According to optB88-vdW, SnSi2 in Imma (-2.25% biaxial strain in the (001) plane) has a computed Eg of 0.0 eV.
According to r2SCAN+SOC, Au2HgSiS2Se2 in Fmm2, No. 42 (remark: doubtful: the gap is so narrow that the bands may be crossed or inverted) has a computed Eg of 0.0 eV.
According to DFT-HSE06, NaH3N3C3O3Cl in R3m, No. 160 (-2.25% biaxial strain in the (0001) plane) has a computed Eg of 6.6 eV.
According to DFT (LDA), F in I4/m, No. 87 (at 1 GPa) has a computed Eg of 2.7 eV.
According to TASK, the strontium magnesium selenide Sr2MgSe3 in P-3m1, No. 164 has a computed Eg of 3.7 eV.
According to DFT-HSE06, ordered ZnGa0.5Al0.5 in C2/m, No. 12 (at 12 GPa) has a computed Eg of 0.0 eV.
According to HSE12, KRbNa2ZrS3Se in Cm, No. 8 (remark: doubtful: the cells may differ in a second way, such as a distortion that only some of them made, so their differences needn't come from the stated change) has a computed Eg of 4.2 eV.
At the DFT-r2SCAN level, ScAl2GaN4 in Pmm2 (on the lattice of YAl2GaN4) shows a computed Eg of 3.1 eV.
According to HISS, the magnesium cadmium mercury telluride MgCdHg3Te5 in R3m, No. 160 has a computed Eg of 0.9 eV.
According to r2SCAN+rVV10, intermetallic CaZrPd2 in P4/mmm, No. 123 has a computed Eg of 0.0 eV.
According to HISS, HgIn4As4O in R3m has a computed Eg of 0.2 eV.
According to DFT-PBEsol, Nb3MoCN2 in Immm, No. 71 has a computed Eg of 0.0 eV.